DFT results

ZnAuZrHf (P4mm) was studied in PET-OMat-S (machine-learned potential), where its formation energy equals -0.35 eV per atom.
SnIn2MgAs4 (I-42m) ((001) biaxial strain, ε = +0.5%) was studied in HSE06, where its volume equals 28.2 Å³ per atom.
Within r2SCAN, SrCuBiS3 (Cmcm) (remark: doubtful) is found to have a hole mass (harmonic mean over directions) of 1.937 m_e.
Ga2Al2TeSe2S (Pm) was studied in rev-vdW-DF2 (remark: doubtful), where its mean electron effective mass equals 0.38 electron masses.
Within rSCAN, Hg3Te2I2 (I2_13) is found to have a formation energy of -0.37 eV per atom.
Within PBEsol, VWC2 (P31m) is found to have a lowest optical phonon at the zone centre (negative if imaginary) of 112.5 cm⁻¹, a resistivity from phonons at 300 K (in the basal plane) of 35.32 μΩ cm, a resistivity from phonons at 300 K (along c) of 72.57 μΩ cm, an electron-phonon coupling constant λ of 0.571 and an electrons' mean free path at 300 K of 3.772 nm.
Within rSCAN, CdAs2 (Pna2_1) is found to have a volume of 27.5 Å³ per atom.
Within PBEsol, InCu2W (P4/mmm) is found to have a density of states within about 0.2 eV of the Fermi level of 0.338 states/eV per atom, a mean Fermi velocity of 6.043 10⁵ m/s, a shear modulus (Hill average) of 57.66 GPa, a Young's modulus (Hill average) of 154.5 GPa, an elastic constant C11 of 264.3 GPa and an elastic constant C12 of 102.7 GPa.
Within SevenNet-l3i5+D3(BJ) (machine-learned potential), AlInS3 (Cmc2_1) is found to have a formation energy of -0.92 eV per atom.
SnGe7Si4 (P3m1) was studied in GFN1-xTB (tight binding), where its bulk modulus equals 70 GPa.
Within PBEsol, In4NP3 (R3m) ((0001) biaxial strain, ε = +2%) is found to have an energy relative to the unstrained cell of 7.575 meV/atom and a mean in-plane stress, positive in tension of 2.630 GPa.
Within HSE06, Y3Sb2Te (P-3m1) is found to have a computed band gap of 0.00 eV.